VCrOF5 in No. 1 / PBE+U / net magnetic moment μ: 0.17 μ_B/atom